First-principles data

* NbIrCo4 (F-43m), neutral Co vacancy, 24-atom cell: r2SCAN density of states within about 0.4 eV of the Fermi level 0.922 states/eV per atom, spin polarisation near the Fermi level -50.94 %, net spin moment of the cell 27 μB, largest spin moment on one atom 1.921 μB
* CsAu2F7 (C2/c), (001) surface, 6.3 Å film: r2SCAN+D3(BJ)-ATM electron affinity 5.60 eV
* Zr6C5 (C2/m, no. 12), neutral boron interstitial defect, periodic cell with 33 atoms: r2SCAN density of states within about 0.4 eV of the Fermi level 0.243 states/eV per atom
* MgCd2S3 (Cm), neutral Cd vacancy (site 2 of 4), 36-atom cell: SOGGA (remark: doubtful: the moment doesn't fit the electron count, so bands are partly filled on this k-mesh) net spin moment of the cell 1.334 μB, largest spin moment on one atom 0.168 μB
* KSrRhH6 (F-43m, no. 216), neutral interstitial hydrogen, periodic cell with 36 atoms: HSE06 calculated widest gap near the Fermi level 1.900 eV, calculated gap between filled and empty levels 0.919 eV, net spin moment of the cell 1 μB, largest spin moment on one atom 0.383 μB
* Sc3AsTe (P2_1/m, no. 11), bismuth atom occupying a scandium lattice site (12-fold site), sublattice concentration 1/18: OFR2 (remark: doubtful: it includes the strain energy of another functional's geometry) substitution energy 0.58 eV
* Mg4Ag3Ge (R-3m, no. 166): HSE06 density of states within about 0.2 eV of the Fermi level 0.256 states/eV per atom
* MgPd3Cu2 (10-10) (P-3m1, no. 164), thickness t = 14.7 Å: r2SCAN-L (remark: doubtful: it includes the strain energy of another functional's geometry) surface energy 1.57 J/m2
* HgZn2SeTe2 (P3m1, no. 156), gold atom occupying a zinc lattice site (site 2 of 4), sublattice concentration 1/12: PBEsol (remark: doubtful) net spin moment of the cell 0.169 μB, largest spin moment on one atom 0.012 μB
* Mg2Zr2Zn (I4/mmm, no. 139): PBEsol (remark: without LO-TO splitting) top optical phonon 259 cm-1
* CuPtSb (F-43m, no. 216): PET-OMAD-S (machine-learned potential) shear modulus (Hill average) 4.92 GPa, Young's modulus (Hill average) 14.57 GPa, elastic constant C11 125.9 GPa, elastic constant C12 122.5 GPa, elastic constant C44 9.70 GPa, Poisson's ratio (Hill average) 0.480
* YCuIn5 (P4/mmm, no. 123), neutral copper on the indium site (12-fold site), periodic cell with 28 atoms: r2SCAN+SOC density of states within about 0.4 eV of the Fermi level 0.405 states/eV per atom